Simulation summary

- CuNi<sub>2</sub>Mn in I-4m2, #119: r²SCAN+SOC magnetocrystalline anisotropy energy per unit volume -1.29 MJ/m³, MCA energy -0.25 meV per magnetic atom
- Fe<sub>3</sub>YSi<sub>2</sub> in P6/mmm, #191: r²SCAN+SOC magnetocrystalline anisotropy energy per unit volume -0.76 MJ/m³, MCA energy -0.14 meV per magnetic atom
- GaMn<sub>4</sub>SiC<sub>2</sub> in P-6m2, #187: r²SCAN+SOC magnetocrystalline anisotropy energy per unit volume -0.27 MJ/m³, MCA energy -0.037 meV per magnetic atom
- Co3Si in Pmmn: r²SCAN+SOC magnetocrystalline anisotropy energy per unit volume 1.53 MJ/m³, MCA energy 0.13 meV per magnetic atom, anisotropy field 3.4 T, magnetic hardness parameter κ 1.24, upper limit of the energy product 251 kJ/m³
- NiPd4Pt2 in Cmmm: r²SCAN+SOC magnetocrystalline anisotropy energy per unit volume 0.036 MJ/m³, MCA energy 0.023 meV per magnetic atom
- Li2FeO3 in C2/m: r²SCAN+SOC magnetocrystalline anisotropy energy per unit volume 3.01 MJ/m³, MCA energy 0.97 meV per magnetic atom
- Fe<sub>8</sub>Sc<sub>3</sub>Y in R3m, #160: r²SCAN+SOC magnetocrystalline anisotropy energy per unit volume 0.15 MJ/m³, MCA energy 0.022 meV per magnetic atom, anisotropy field 0.43 T, magnetic hardness parameter κ 0.49, upper limit of the energy product 160 kJ/m³
- CrLiCs<sub>2</sub>H<sub>6</sub> in P-3m1, #164: r²SCAN+SOC magnetocrystalline anisotropy energy per unit volume 0.0073 MJ/m³, MCA energy 0.0078 meV per magnetic atom
- NiCo<sub>3</sub>Y<sub>2</sub>Ge<sub>4</sub> in P-4m2, #115: r²SCAN+SOC magnetocrystalline anisotropy energy per unit volume -0.11 MJ/m³, MCA energy -0.11 meV per magnetic atom
- VGaIn<sub>2</sub>O<sub>6</sub> in R3, #146: r²SCAN+SOC magnetocrystalline anisotropy energy per unit volume -0.15 MJ/m³, MCA energy -0.10 meV per magnetic atom
- Zn<sub>2</sub>Au<sub>2</sub>Mn in C2/m, #12: r²SCAN+SOC magnetocrystalline anisotropy energy per unit volume 0.53 MJ/m³, MCA energy 0.26 meV per magnetic atom
- MnFe5Rh6 in Cmmm: r²SCAN+SOC magnetocrystalline anisotropy energy per unit volume 0.033 MJ/m³, MCA energy 0.0056 meV per magnetic atom
- In<sub>2</sub>Pd<sub>9</sub>Fe in P4/mmm, #123: r²SCAN+SOC magnetocrystalline anisotropy energy per unit volume 0.015 MJ/m³, MCA energy 0.018 meV per magnetic atom
- SnNi<sub>5</sub>Te<sub>2</sub> in I4/mmm, #139: r²SCAN+SOC magnetocrystalline anisotropy energy per unit volume -0.036 MJ/m³, MCA energy -0.0076 meV per magnetic atom
- Au<sub>8</sub>Mn<sub>2</sub>Mg in C2/m, #12: r²SCAN+SOC magnetocrystalline anisotropy energy per unit volume 0.17 MJ/m³, MCA energy 0.097 meV per magnetic atom
- MoVNbTi in F-43m, #216: r²SCAN+SOC magnetocrystalline anisotropy energy per unit volume 0.063 MJ/m³, MCA energy 0.026 meV per magnetic atom